{"formula": "Sr3FeCu2O6", "sg": "#12", "xc": "HSE12s", "remark": "doubtful", "volume [Å³ per atom]": 13.3}
{"formula": "Ca2Ag8ZnHg", "sg": "#187", "xc": "DFT (PBEsol)", "density of states within about 0.4 eV of the Fermi level [states/eV per atom]": 0.379, "shear modulus (Hill average) [GPa]": 30.89, "Young's modulus (Hill average) [GPa]": 82.17, "elastic constant C11 [GPa]": 118.2, "elastic constant C12 [GPa]": 56.02, "elastic constant C13 [GPa]": 58.09}